{"compound": "monoclinic HfO2", "space_group": "P2_1/c", "system": "oxygen-site fluorine next to hafnium-site lutetium (FO–LuHf), charge +1, spin 1/2, on the O site with 3 Hf at a mean 2.08 Å, about C1 symmetry, nucleus: Lu with 6 O at 2.14 to 2.38 Å and 1 F at 2.22 Å, part of the defect, 2.38 Å from the atom with the most spin", "method": "DD-PBE0 on HSE06 geometries", "remark": "the isotropic part lacks core polarization", "isotropic ¹⁷⁵Lu hyperfine coupling a [MHz]": -17.9, "axial ¹⁷⁵Lu hyperfine coupling b (A∥ = a + 2b) [MHz]": 5.23}